[r2SCAN with HSE06 band edges] wurtzite AlAs, H interstitial (H_i), at the chemical potential limit most favorable to the defect: energy of formation for net charge +1 with the electron chemical potential at the VBM = 1.26 eV, energy of formation for net charge -1 with the electron chemical potential at the VBM = 3.06 eV
[DD-RSH-CAM] Zn4TeSe3 in P-43m, F on Te's site: charge-state transition level (+/−) referenced to the VBM = 2.03 eV, charge-state transition level (+/−) under the CBM = 0.56 eV